First-principles data

tetragonal ScRhSnAl<sub>4</sub> (space group P4/mmm, tetragonal), -1% biaxial strain in the (100) plane
functional: r²SCAN+SOC
electronic density of states near the Fermi level (within about 0.2 eV): 0.296 states/eV per atom

hexagonal Ta<sub>5</sub>AlC<sub>2</sub> (space group P-6m2, hexagonal)
functional: LDA
electronic density of states near the Fermi level (within about 0.2 eV): 0.567 states/eV per atom